| Formula | Space group | System | Theory | Result | observed |
|---|---|---|---|---|---|
| TiCoNiSi6 | P3m1 | -1% uniaxial strain along [11-20] | PET-OMat-S (machine-learned potential) | cell volume per atom 14.2 Å³/atom | - |
| ScNi6C2Te2 | Pm | +2.4% biaxial strain in the (100) plane, other dimensions held | MACE-MPA-0 (machine-learned potential) | strain energy per atom 7.262 meV/atom; mean in-plane stress σ∥ (positive = tensile) 3.196 GPa | - |
| K2NiF4-type La2CoO4 | - | - | CHGNet 0.3.0 (machine-learned potential) | Hill shear modulus 35.25 GPa; aggregate Young's modulus Y (VRH) 95.32 GPa; elastic constant C11 166.5 GPa; elastic constant C12 112.1 GPa; elastic constant C13 66.37 GPa; elastic constant C33 154.3 GPa | - |
| B2 CoAl | - | - | PBE | DOS near EF (about ±0.2 eV) 0.440 states/eV per atom; average band velocity magnitude at EF 3.130 10⁵ m/s; total-energy difference E − E_P2/m -182.7 meV/atom | - |
| Ti4VCN4 | R3m | +0.5% uniaxial strain along [0001] | PBE | DOS near EF (about ±0.2 eV) 0.472 states/eV per atom; strain energy per atom 0.281 meV/atom; stress along the uniaxial loading direction (positive for tension) 2.115 GPa | - |
| LiAuCl2 | R-3m | on the lattice of LiAgCl2 | PBE | directional harmonic mean hole mass ⟨1/mh*⟩⁻¹ 0.992 m_e | - |
| Y3AlN4 | Cm | - | r2SCAN | ρ_calc 4.615 g/cm^3; average nearest-neighbor distance 2.084 Å; lattice constant a 12.10 Å; lattice constant b 3.713 Å; lattice parameter c 6.708 Å; conventional-cell β 123.4 ° | - |
| wurtzite GaN | P63mc | +3.6% biaxial strain in the (0001) plane, other dimensions held | HSE06@PBE | computed Eg 2.30 eV | unstrained GaN (hexagonal, P63mc): band gap = 3.4 eV |